{"compound": "tetragonal AcHg6", "space_group": "P4/mmm", "system": "(111) surface", "method": "DFT-r2SCAN", "E_surf [J m-2]": 0.5}